First-principles data

With r²SCAN+rVV10, we obtain for LiBi$_3$Te$_2$ (lithium bismuth telluride) (#166) a formation energy from the elements of -0.39 eV atom⁻¹.